Calculated properties

Within DFT-r2SCAN, Pr2MoO6 (I41/acd) is found to have a mean atoms-in-molecules (AIM) charge on Pr of 2.24 e, a mean atoms-in-molecules (AIM) charge on Mo of 2.75 e and a mean atoms-in-molecules (AIM) charge on O of -1.21 e.